Within HSE, the AgLuTe₂(101̄0) surface (space group P3̄m1) (t_film = 11.1 Å) is found to have a calculated band gap of 1.45 eV. the Co₂RuTa(100) surface (space group I4/mmm) (t_film = 5.5 Å) was studied in HSE, where its work function equals 4.51 eV. A neutral Au-on-In antisite in Ti2Pd2Au2InAl (space group P-4m2) (32-atom cell, from the pure elements) was studied in MACE-MPA-0 (machine-learned potential), where its formation energy equals 0.17 eV. Within HSE, Y6CoCu5 (space group Immm) is found to have a density of states within about 0.4 eV of the Fermi level of 0.551 states/eV per atom.